r2SCAN meta-GGA run on ordered Mg0.25Zn0.75Se0.75Te0.25 (space group R3m) finished: formation energy = -0.90 eV atom⁻¹
DFT (PBEsol) run on Pb2Cu2ZnO2S2 (space group I4/mmm) finished: formation energy = -0.70 eV atom⁻¹
r2SCAN meta-GGA run on V6PdGa (space group Pm-3) finished: formation energy = -0.19 eV atom⁻¹
r2SCAN meta-GGA run on Ca2Ir4GaSi3 (space group P-4m2) finished: formation energy = -0.92 eV atom⁻¹